Simulation summary

Zn15Be16SnTe32 in I-4m2 | HSE06 | theoretical band gap: 1.58 eV
Ho3CoO6 in Cmc2_1 | HSE06 (remark: 4f levels left out) | theoretical band gap: 3.27 eV
SrZrGeO5 in C2/c | evGW0 | theoretical band gap: 6.62 eV
hexagonal sodium antimonide | r²SCANh | theoretical band gap: 1.34 eV [experimental value: band gap = 1.1 eV (hexagonal, n-type photocathode)]
Cs2CdSe2 in Ibam | HSE06 | theoretical band gap: 2.92 eV
Ba8La15WO32 in R-3m | HSE06 | theoretical band gap: 1.39 eV
Sc2Rh5Si in Pbam | r2SCAN | theoretical band gap: 0.00 eV
CaNb4O6 in P4/mmm | HSE06 | theoretical band gap: 0.00 eV